Formula	Space group	Theory	Vibrational Helmholtz free energy at 50 K [meV per atom]	Vibrational Helmholtz free energy at 100 K [meV per atom]	Vibrational Helmholtz free energy at 200 K [meV per atom]	Vibrational Helmholtz free energy at 298 K [meV per atom]	Vibrational Helmholtz free energy at 600 K [meV per atom]	Vibrational Helmholtz free energy at 1000 K [meV per atom]
TeO3	Pnna	r²SCAN	78	77	69	56	-20	-174